Task: estimate the r2SCAN+U result for Na5Co7F24 [P-1].
Answer: saturation magnetization 0.05 T and energy of the lowest non-ferromagnetic order relative to the ferromagnetic state -55 meV per magnetic atom

Task: estimate the DFT-r2SCAN result for Fe11Co3Ir2 [P4/mmm].
Answer: saturation magnetization 2.29 T, abs(P(EF)) 37 % and energy of the lowest non-ferromagnetic order relative to the ferromagnetic state 108 meV per magnetic atom

Q: What does DFT-r2SCAN give for K2RuTaO6 [P6_3/mmc]?
A: The saturation magnetization is 0.00 T and the energy of the lowest non-ferromagnetic order relative to the ferromagnetic state is -161 meV per magnetic atom.

Task: estimate the r2SCAN+rVV10 result for Tl2AgCuF6 [Fm-3m].
Answer: saturation magnetization 0.00 T

Task: estimate the r2SCAN+U result for vanadium monoxide (VO) [P3m1].
Answer: saturation magnetization 0.00 T and energy of the lowest non-ferromagnetic order relative to the ferromagnetic state -410 meV per magnetic atom